DFT results

α-quartz SiO2 in P3_221, As–N complex (AsSi–NO), charge +1, C1 symmetry, local vibrational mode: the only one, an asymmetric Si-N-As stretch, in a phonon gap
functional: DFT (r2SCAN)
remark: its lab check passed, but had no case like this
wave number within the harmonic approximation: 943 1/cm
harmonic vibrational frequency with the defect's ¹⁴N replaced by ¹⁵N: 919 1/cm

β-Si3N4(0001) with 6.0 NH2 and 6.0 NH per nm², band of the twist of NH2 bonded to Hf and Si (mixed with the wag of NH2 bonded to Hf and Si; the higher in wavenumber of 2 such; one mode per cell) at the reacting site after the step N-HfCl3* + NH3 → N-HfCl2(NH2)* + HCl (earlier: HfCl4 binds at N-H and loses Cl as HCl), 1.5 nm² cell
functional: r2SCAN+rVV10
remark: such values missed their lab check in r2SCAN+rVV10; the product may have lower forms
wave number (harmonic): 1101 1/cm